Simulation summary

RbKMg6Cd2P6 (space group Fmm2) by r2SCAN → E_f -0.66 eV atom⁻¹
Zr8Ni (space group I4/mmm, no. 139) by HSE06 → E_f 0.10 eV atom⁻¹